LaRhPdSi2(100) (space group I-4m2), film thickness 8.3 Å by DFT-PBEsol => surface energy 1.5 J/m²
Ti3Rh (space group Cmcm), (001) surface, 17.5 Å film by rVV10 (remark: doubtful: it includes the strain energy of another functional's geometry) => surface energy 2.2 J/m²